Computed values

[PBEsol on HSE06 geometries] MgO, Ni(Mg), charge +1, spin 1/2, about D4h symmetry, nucleus: Mg with 6 O at 2.08 to 2.11 Å, 4.23 Å from the atom with the most spin, mean of 2 alike (remark: the isotropic part lacks core polarization): isotropic part of the ²⁵Mg hyperfine tensor = -2.82 MHz, b(²⁵Mg) = (A∥ − a)/2 = -0.40 MHz